Formula  Space group  System  Theory  Remark  Result
triclinic Ca2Mg3ZnIn  No. 2  -  DFT (r2SCAN)  -  near-Fermi-level density of states (DOS, window half-width ≈ 0.4 eV) 0.484 states/eV per atom; mixing enthalpy with respect to C2/m Ca2Mg3Zn2 and C2/m Ca2Mg3In2 4.378 meV atom⁻¹
tetragonal Ir2CoNi  No. 139  Fe atom occupying a Ni lattice site (Fe_Ni), 1 in 8  DFT (PBEsol)  -  near-Fermi-level density of states (DOS, window half-width ≈ 0.4 eV) 1.407 states/eV per atom; spin polarisation of the electronic states near the Fermi level -7.79 %; total spin moment ms of the cell 7.875 μB; highest spin moment of any atom 2.040 μB
orthorhombic Sr2GdO4  No. 55  -  DFT (r2SCAN)  -  near-Fermi-level density of states (DOS, window half-width ≈ 0.4 eV) 0.373 states/eV per atom; spin polarisation of the electronic states near the Fermi level 94.04 %; highest spin moment of any atom 6.766 μB
tetragonal Nb5Se4  No. 87  Zr atom occupying a Nb lattice site (Zr_Nb) (12-fold site), 1 in 15  DFT (PBEsol)  -  near-Fermi-level density of states (DOS, window half-width ≈ 0.4 eV) 0.548 states/eV per atom
monoclinic Ag2InNiF8  No. 10  neutral vacancy on the F sublattice (V_F) (next to 1 In and 1 Ni), 24-atom cell  r2SCAN+rVV10  -  near-Fermi-level density of states (DOS, window half-width ≈ 0.4 eV) 0.327 states/eV per atom; spin polarisation of the electronic states near the Fermi level -6.83 %; total spin moment ms of the cell 3.877 μB; highest spin moment of any atom 1.765 μB
triclinic Re3P4  No. 2  -  HISS  -  near-Fermi-level density of states (DOS, window half-width ≈ 0.4 eV) 0.274 states/eV per atom
cubic MgScIrNi  No. 216  Fe atom occupying an Ir lattice site (Fe_Ir), 1 in 8  DFT (r2SCAN)  -  near-Fermi-level density of states (DOS, window half-width ≈ 0.4 eV) 0.441 states/eV per atom
2H-TaS2  -  -  hybrid DFT (HSE06)  -  near-Fermi-level density of states (DOS, window half-width ≈ 0.4 eV) 0.549 states/eV per atom
Ir2NiCu2Al3  Cmm2  -  DFT (PBEsol)  -  near-Fermi-level density of states (DOS, window half-width ≈ 0.4 eV) 0.532 states/eV per atom
Zr2Mo3Si4  P21/c  neutral Zr vacancy, 36-atom cell  DFT (PBEsol)  -  near-Fermi-level density of states (DOS, window half-width ≈ 0.4 eV) 0.547 states/eV per atom
CSi2Ge  Pmn21  -  DFT (r2SCAN)  -  near-Fermi-level density of states (DOS, window half-width ≈ 0.4 eV) 0.068 states/eV per atom; mixing enthalpy with respect to Pmmn CSi3 and Pmmn CGe3 5.886 meV atom⁻¹
NbPdGe  P-62m  neutral Ge-on-Pd antisite, 27-atom cell  r2SCAN+SOC  -  near-Fermi-level density of states (DOS, window half-width ≈ 0.4 eV) 0.605 states/eV per atom
tetragonal CaCuAl  No. 139  neutral interstitial Al (Al_i), 30-atom cell  DFT (r2SCAN)  -  near-Fermi-level density of states (DOS, window half-width ≈ 0.4 eV) 0.334 states/eV per atom
hexagonal Rh6In3B2Sn2  No. 189  -  optB88-vdW  -  near-Fermi-level density of states (DOS, window half-width ≈ 0.4 eV) 0.363 states/eV per atom
Heusler FeCo2Ge  No. 225  Zn atom occupying a Fe lattice site (Zn_Fe), 1 in 8  DFT (PBEsol)  -  near-Fermi-level density of states (DOS, window half-width ≈ 0.4 eV) 0.975 states/eV per atom; spin polarisation of the electronic states near the Fermi level -60.73 %; total spin moment ms of the cell 39.78 μB; highest spin moment of any atom 2.847 μB
tetragonal Ta2Co  No. 140  Pb atom occupying a Co lattice site (Pb_Co), 1 in 8  MS-B86bl  -  near-Fermi-level density of states (DOS, window half-width ≈ 0.4 eV) 0.905 states/eV per atom
orthorhombic TiVRu4Ni2  No. 65  -  vdW-DF2  -  near-Fermi-level density of states (DOS, window half-width ≈ 0.4 eV) 0.908 states/eV per atom
tetragonal Ba2Ag4InSn3  No. 115  neutral vacancy on the Sn sublattice (V_Sn) (5-fold site), 30-atom cell  DFT (r2SCAN)  -  near-Fermi-level density of states (DOS, window half-width ≈ 0.4 eV) 0.497 states/eV per atom
TiMoC2  R3m  Si substituting for C (site 2 of 2), 12.5% Si  WC  -  near-Fermi-level density of states (DOS, window half-width ≈ 0.4 eV) 0.191 states/eV per atom
orthorhombic Zn3In2Ge3N8  No. 35  C atom occupying a N lattice site (C_N) (next to 1 In and 3 Zn), 1 in 16  DFT (r2SCAN)  -  near-Fermi-level density of states (DOS, window half-width ≈ 0.4 eV) 0.091 states/eV per atom
tetragonal FeCo2  No. 123  neutral Co on the Fe site (Co_Fe), 24-atom cell  DFT (r2SCAN)  -  near-Fermi-level density of states (DOS, window half-width ≈ 0.4 eV) 0.701 states/eV per atom; spin polarisation of the electronic states near the Fermi level -61.80 %; total spin moment ms of the cell 52.21 μB; highest spin moment of any atom 3.026 μB
monoclinic Mn2PtNi3  No. 10  -  DFT (r2SCAN)  -  near-Fermi-level density of states (DOS, window half-width ≈ 0.4 eV) 0.702 states/eV per atom; spin polarisation of the electronic states near the Fermi level -14.91 %; highest spin moment of any atom 3.776 μB
tetragonal Mo8Rh4Al3Ni  No. 139  -  DFT (r2SCAN)  -  near-Fermi-level density of states (DOS, window half-width ≈ 0.4 eV) 0.622 states/eV per atom; mixing enthalpy with respect to P4/mmm Mo2RhAl and P4/mmm Mo2RhNi -1.570 meV atom⁻¹
tetragonal Mg2VRh5B2  No. 127  neutral vacancy on the Mg sublattice (v_Mg), 40-atom cell  r2SCAN+D3(BJ)-ATM  -  near-Fermi-level density of states (DOS, window half-width ≈ 0.4 eV) 0.359 states/eV per atom; spin polarisation of the electronic states near the Fermi level 16.75 %; total spin moment ms of the cell 0.997 μB; highest spin moment of any atom 0.320 μB
BaPt2P  I41/amd  Te substituting for P, 1 in 8  SG4  -  near-Fermi-level density of states (DOS, window half-width ≈ 0.4 eV) 0.328 states/eV per atom
orthorhombic Y4CN  No. 74  -  DFT (r2SCAN)  -  near-Fermi-level density of states (DOS, window half-width ≈ 0.4 eV) 0.723 states/eV per atom
tetragonal Ta4Mn5Al  No. 123  -  DFT (r2SCAN)  doubtful: the cell may not be fully relaxed  near-Fermi-level density of states (DOS, window half-width ≈ 0.4 eV) 0.499 states/eV per atom; spin polarisation of the electronic states near the Fermi level -27.12 %; highest spin moment of any atom 2.285 μB
tetragonal TaMo4  No. 139  Mn atom occupying a Mo lattice site (Mn_Mo) (8-fold site), 1 in 20  r2SCAN+rVV10  -  near-Fermi-level density of states (DOS, window half-width ≈ 0.4 eV) 0.516 states/eV per atom; spin polarisation of the electronic states near the Fermi level 15.80 %; total spin moment ms of the cell 2.106 μB; highest spin moment of any atom 3.216 μB
cubic Ni3In  No. 221  Au atom occupying a Ni lattice site (Au_Ni), 1 in 24  DFT (PBEsol)  -  near-Fermi-level density of states (DOS, window half-width ≈ 0.4 eV) 1.134 states/eV per atom; spin polarisation of the electronic states near the Fermi level -25.32 %; total spin moment ms of the cell 4.802 μB; highest spin moment of any atom 0.274 μB
La2BiO2  I4/mmm  Fe substituting for Bi, 11.1% Fe  DFT (PBEsol)  doubtful: the cells may differ in a second way, such as a distortion that only some of them made, so their differences needn't come from the stated change  near-Fermi-level density of states (DOS, window half-width ≈ 0.4 eV) 0.189 states/eV per atom; spin polarisation of the electronic states near the Fermi level -28.70 %; total spin moment ms of the cell 2.076 μB; highest spin moment of any atom 1.962 μB
hexagonal SrAuSi  No. 187  Cd atom occupying an Au lattice site (Cd_Au), 1 in 8  hybrid DFT (HSE06)  -  near-Fermi-level density of states (DOS, window half-width ≈ 0.4 eV) 0.406 states/eV per atom
Ba2Sr2Cu  P4/mmm  neutral Sr-on-Ba antisite (14-fold site), 30-atom cell  DFT (PBEsol)  -  near-Fermi-level density of states (DOS, window half-width ≈ 0.4 eV) 1.096 states/eV per atom